Computed values

With r2SCAN+rVV10, we obtain for the band of the Ge-C stretch of CH3 bonded to Ge (mixed with the motion of the slab's own bonds; one mode per cell) at the reacting site after the step SiH3CH3(g) → SiH3* + CH3* (at the two atoms of one dimer (bare Ge and bare Ge)) on Si(001)-(2×1):H surface (termination intact outside the sites involved) (2.4 nm² supercell) (remark: not checked against measurements; this method's intensities are noisy on Si and Ge, and weak ones by twofold or more; the product may have lower forms) an infrared band strength per cell for out-of-plane polarisation of 2.3 km/mol.
Calculations on the band of the torsion of OH bonded to Si (the lower in wavenumber of 2 such; 2 modes per cell) at the reacting site after the step O-SiHCl2* + H2O → O-SiHCl(OH)* + HCl (earlier: SiHCl3 binds at O-H and loses Cl as HCl) on a-SiO2 surface at a coverage of 4.1 OH/nm² (1.5 nm² supercell) with rev-vdW-DF2 (remark: not checked against measurements; one small patch, and a learned potential made the glass; the product may have lower forms; less sure, as it couples to atoms that were held) yield an infrared band strength per cell for out-of-plane polarisation of 27 km/mol.